When a $\mathrm{Pt_{i}}$ center in ordered Hf$_{0.5}$Zr$_{0.5}$O$_{2}$ (P2$_{1}$, No. 4) (an ordered alloy) is calculated with r²SCAN with HSE06 band edges (remark: a lower state may be missing; spin-orbit coupling matters here, and is left out; less sure for a partly filled d or f shell; an unsure finite-size correction; the host's gap may be too narrow), the charge-state transition level (+4/+2) referenced to the VBM is 1.61 eV and the charge-state transition level (+4/+2) under the CBM is 4.10 eV. When an extra Mg atom in borosilicate glass with four B to 15 Si (mean over cells' lowest sites) is calculated with r²SCAN (remark: not checked against measurements; the glass is a bond-switching model), the charge-state transition level (+2/0) referenced to the VBM is 3.50 eV. We ran rev-vdW-DF2 on S-site Si in free-standing 1T-ZrS$_{2}$ single layer (remark: depends on the cell's size; a carrier spreads over the cell; one charge is never the lowest in HSE06 (negative U); such values missed their lab check) and found that its acceptor ionization energy (0/-1) is 1.69 eV, its charge-state transition level (0/-1) under the CBM is -0.56 eV and its absolute (0/-1) transition level (vacuum level = 0) is -4.90 eV. We ran DD-r²SCAN on Ge on Si's site next to Se on Si's site in diamond cubic Si (Fd-3m) (net spin 1 μB at charge +1 and 0 μB at charge 0) and found that its charge-state transition level (+1/0) referenced to the VBM is 0.88 eV and its donor ionization energy (+1/0) is 0.27 eV. We ran HSE06 on $\mathrm{Y_{Zr}}$-$\mathrm{C_{O}}$ in m-O$_{2}$Zr (in its lowest form at each charge) (remark: not checked against measurements) and found that its charge-state transition level (+3/+2) referenced to the VBM is 3.03 eV, its pressure coefficient of ε(+3/+2) − E$_{V}$ is -58 meV/GPa and its pressure coefficient of the (+3/+2) transition level relative to the conduction band, as depth below the CBM is 55 meV/GPa. When $\mathrm{Y_{Hf}}$-$\mathrm{Mg_{Hf}}$ in polar orthorhombic HfO$_{2}$ (Pca2$_{1}$, No. 29) (in its lowest form at each charge) is calculated with DD-r²SCAN (remark: not checked against measurements), the acceptor ionization energy (0/-1) is 1.38 eV, the pressure coefficient of ε(0/-1) − E$_{V}$ is -1 meV/GPa and the pressure coefficient of the (0/-1) transition level relative to the conduction band, as depth below the CBM is 13 meV/GPa. When a $\mathrm{La_{Ti}}$ center in tetragonal BaO$_{3}$Ti is calculated with r²SCAN with HSE06 band edges (remark: the perfect host is probably unstable at 0 K; less sure for a partly filled d or f shell; the host's gap is unsure; this method missed its lab check), the charge-state transition level (+1/-1) referenced to the VBM is 0.53 eV and the charge-state transition level (+1/-1) under the CBM is 2.78 eV. When a $\mathrm{Pd_{i}}$ center in ordered In$_{0.75}$Al$_{0.25}$As (P$\bar{4}$3m, No. 215) (an ordered alloy) is calculated with DD-RSH-CAM (remark: a lower state may be missing; spin-orbit coupling matters here, and is left out; less sure for a partly filled d or f shell; this method missed its lab check), the charge-state transition level (+1/0) referenced to the VBM is 0.17 eV and the donor ionization energy (+1/0) is 0.99 eV. We ran DD-RSH-CAM on a $\mathrm{N_{i}}$ center in bixbyite La$_{2}$O$_{3}$ (remark: a lower state may be missing; r2SCAN misplaces the host's 4f levels; the host's gap may be too wide; this method missed its lab check) and found that its charge-state transition level (-1/-3) referenced to the VBM is 4.16 eV and its charge-state transition level (-1/-3) under the CBM is 2.06 eV. We ran r²SCAN+rVV10 on r²SCAN geometries on an extra Ni atom in porous OSG (SiCOH) with CH3:Si = 2:3 (mean over cells' lowest sites) (remark: not checked against measurements; the glass is a bond-switching model) and found that its charge-state transition level (+2/+1) referenced to the VBM is 1.05 eV, its charge-state transition level (+1/0) referenced to the VBM is 3.48 eV and its acceptor ionization energy (0/-1) is 5.23 eV. When Hg on Ti's site in tetragonal SrTiO3 (I4/mcm) (net spin 0 μB at charge 0 and 1 μB at charge -1, in a metastable form at charge 0) is calculated with r²SCAN (remark: one charge is never the lowest (negative U); depends on the cell's size; may include a distortion of the host itself; this method missed its lab check), the acceptor ionization energy (0/-1) is 0.55 eV and the charge-state transition level (0/-1) under the CBM is 1.75 eV. When interstitial Ca in Si-rich a-SiN:H (13 at.% H) (mean over cells' lowest sites) is calculated with PBEsol on r²SCAN geometries (remark: not checked against measurements; the glass is a bond-switching model; a charge between them is left out, as it didn't stay on the guest), the charge-state transition level (+2/0) referenced to the VBM is 0.99 eV. We ran G₀W₀@r²SCAN + r²SCAN relaxation energies on a $\mathrm{Cl_{i}}$ center in O$_{4}$SiZr (I4$_{1}$/amd, No. 141) (remark: a lower state may be missing; the host's gap may be too narrow; not converged with the cell's size; not checked against measurements) and found that its charge-state transition level (+1/-1) referenced to the VBM is 2.84 eV. When a $\mathrm{Pt_{In}}$ center in InP (indium phosphide) (in its lowest form at each charge) is calculated with DD-r²SCAN (remark: the spin is unsure), the acceptor ionization energy (0/-1) is 0.90 eV, the pressure coefficient of ε(0/-1) − E$_{V}$ is -5 meV/GPa and the pressure coefficient of the (0/-1) transition level relative to the conduction band, as depth below the CBM is 93 meV/GPa. We ran HISS on a $\mathrm{Mo_{Al}}$ center in corundum (Al$_{2}$O$_{3}$) (net spin 3 μB at charge 0 and 2 μB at charge -1) (remark: this method missed its lab check) and found that its acceptor ionization energy (0/-1) is 7.35 eV and its charge-state transition level (0/-1) under the CBM is 2.10 eV. When Si on Al's site in luzonite Ga3AlAs4 (P-43m) (an ordered alloy) is calculated with r²SCAN with HSE06 band edges + a hydrogenic model with r²SCAN's band mass (remark: this method missed its lab check), the charge-state transition level (+1/0) referenced to the VBM is 1.66 eV and the donor ionization energy (+1/0) is 0.01 eV. When a $\mathrm{Ar_{i}}$ center in ordered ZnSe$_{0.25}$S$_{0.75}$ (P$\bar{4}$3m, No. 215) (an ordered alloy) is calculated with r²SCAN with HSE06 band edges (remark: the carriers may be the host's own; a lower state may be missing; the host's gap may be too narrow), the charge-state transition level (+2/0) referenced to the VBM is 0.99 eV and the charge-state transition level (+2/0) under the CBM is 2.04 eV. We ran dielectric-dependent range-separated hybrid r²SCAN on a single titanium adatom on a free-standing 2H-WSe$_{2}$ monolayer compressed biaxially by 2% (remark: the same atoms are lower as another defect; such values missed their lab check) and found that its charge-state transition level (+1/0) referenced to the VBM is 1.40 eV, its donor ionization energy (+1/0) is 1.26 eV and its absolute (+1/0) transition level (vacuum level = 0) is -4.30 eV. We ran dielectric-dependent range-separated hybrid r²SCAN on Zn on Sn's site beside a vacancy of S in free-standing monolayer 1T-SnS2 (remark: the same atoms are lower as another defect; one charge is never the lowest in HSE06 (negative U); an unsure charge correction; such values missed their lab check) and found that its charge-state transition level (+2/+1) referenced to the VBM is 1.23 eV, its charge-state transition level (+2/+1) under the CBM is 2.35 eV and its absolute (+2/+1) transition level (vacuum level = 0) is -6.80 eV. When N on O's site next to a vacancy of O in cubic Sc2O3 (Ia-3) (in its lowest form at each charge) is calculated with DD-r²SCAN (remark: its two charges lie on unlike sites or axes; not checked against measurements), the charge-state transition level (+1/0) referenced to the VBM is 4.34 eV, the pressure coefficient of ε(+1/0) − E$_{V}$ is -6 meV/GPa and the pressure coefficient of the (+1/0) transition level relative to the conduction band, as depth below the CBM is 14 meV/GPa. When $\mathrm{Zr_{Ga}}$-$\mathrm{C_{O}}$ in beta-Ga$_{2}$O$_{3}$ (in its lowest form at each charge) is calculated with HSE06 (remark: the pair may not be bound; its two charges lie on unlike sites or axes; not checked against measurements), the charge-state transition level (+1/-1) referenced to the VBM is 3.25 eV, the pressure coefficient of ε(+1/-1) − E$_{V}$ is 19 meV/GPa and the pressure coefficient of the (+1/-1) transition level relative to the conduction band, as depth below the CBM is 27 meV/GPa. When a $\mathrm{Mo_{Al}}$ center in AlN (aluminum nitride) (net spin 3 μB at charge 0 and 4 μB at charge -1, in a metastable form at charge 0) is calculated with HSE06, the acceptor ionization energy (0/-1) is 4.29 eV and the charge-state transition level (0/-1) under the CBM is 1.30 eV. When a $\mathrm{Y_{Si}}$ center in 4H-CSi (on the quasi-cubic site of Si, net spin 1 μB at charge 0 and 0 μB at charge -1) is calculated with r²SCAN (remark: this method missed its lab check), the acceptor ionization energy (0/-1) is 0.52 eV and the charge-state transition level (0/-1) under the CBM is 2.09 eV. We ran HSEsol on $\mathrm{N_{O}}$-$\mathrm{In_{Zn}}$ in ZnO (zinc oxide) (in its lowest form at each charge) (remark: its two charges lie on unlike sites or axes; not checked against measurements) and found that its charge-state transition level (+1/0) referenced to the VBM is 0.52 eV, its pressure coefficient of ε(+1/0) − E$_{V}$ is -12 meV/GPa and its pressure coefficient of the (+1/0) transition level relative to the conduction band, as depth below the CBM is 26 meV/GPa. When a $\mathrm{Cd_{Mg}}$ center in Al$_{2}$MgO$_{4}$ spinel (Fd$\bar{3}$m, No. 227) is calculated with DD-RSH-CAM (remark: the host's gap may be too wide), the charge-state transition level (+1/0) referenced to the VBM is 1.50 eV, the donor ionization energy (+1/0) is 7.74 eV, the acceptor ionization energy (0/-1) is 9.05 eV and the charge-state transition level (0/-1) under the CBM is 0.19 eV. We ran dielectric-dependent range-separated hybrid r²SCAN on Sn adatom on free-standing phosphorene (remark: such values missed their lab check) and found that its charge-state transition level (+1/0) referenced to the VBM is 0.98 eV, its donor ionization energy (+1/0) is 1.17 eV, its absolute (+1/0) transition level (vacuum level = 0) is -4.78 eV, its acceptor ionization energy (0/-1) is 2.17 eV, its charge-state transition level (0/-1) under the CBM is -0.02 eV and its absolute (0/-1) transition level (vacuum level = 0) is -3.58 eV. We ran HSE06 on P on O's site in YAG (Y3Al5O12) (Ia-3d) (remark: an unsure finite-size correction; the host's gap may be too narrow; not checked against measurements) and found that its charge-state transition level (+7/+5) referenced to the VBM is 1.30 eV and its charge-state transition level (+7/+5) under the CBM is 4.99 eV. We ran r²SCAN+rVV10 + spin-orbit coupling on an adatom of Pt on free-standing monolayer PdSe2 (pentagonal) (remark: the same atoms are lower as another defect; such values missed their lab check) and found that its charge-state transition level (+1/0) referenced to the VBM is -0.10 eV, its donor ionization energy (+1/0) is 1.70 eV, its absolute (+1/0) transition level (vacuum level = 0) is -5.70 eV, its acceptor ionization energy (0/-1) is 1.21 eV, its charge-state transition level (0/-1) under the CBM is 0.39 eV and its absolute (0/-1) transition level (vacuum level = 0) is -4.39 eV. We ran r²SCAN+rVV10 on Al_Sn in a puckered SnS single layer without substrate (remark: such values missed their lab check) and found that its charge-state transition level (+1/0) referenced to the VBM is 1.19 eV, its donor ionization energy (+1/0) is 0.68 eV, its absolute (+1/0) transition level (vacuum level = 0) is -3.77 eV, its acceptor ionization energy (0/-1) is 1.45 eV, its charge-state transition level (0/-1) under the CBM is 0.42 eV and its absolute (0/-1) transition level (vacuum level = 0) is -3.50 eV. When a $\mathrm{Ir_{Al}}$ center in ordered AlSb$_{0.125}$As$_{0.875}$ (F$\bar{4}$3m, No. 216) (an ordered alloy, on the 16e site with 3 As + 1 Sb neighbours at a mean 2.49 Å) is calculated with DD-RSH-CAM (remark: spin-orbit coupling matters here, and is left out; less sure for a partly filled d or f shell), the charge-state transition level (+1/0) referenced to the VBM is 0.67 eV, the donor ionization energy (+1/0) is 1.11 eV, the acceptor ionization energy (0/-1) is 1.32 eV and the charge-state transition level (0/-1) under the CBM is 0.46 eV. We ran DD-RSH-CAM on Rh on Sb's site in orthorhombic Sb2Se3 (Pnma) (on the 4c site with 5 Se neighbours at a mean 2.84 Å) (remark: less sure for a partly filled d or f shell) and found that its acceptor ionization energy (0/-1) is 0.98 eV and its charge-state transition level (0/-1) under the CBM is 0.39 eV. When a $\mathrm{Sb_{Se}}$ center in ordered Mg$_{0.5}$Zn$_{0.5}$Se (P$\bar{4}$m2, No. 115) (an ordered alloy) is calculated with G₀W₀@r²SCAN + r²SCAN+rVV10 relaxation energies (remark: a charge may not be stable; the host's gap may be too narrow; not converged with the cell's size; not checked against measurements), the charge-state transition level (+2/+1) referenced to the VBM is 0.44 eV.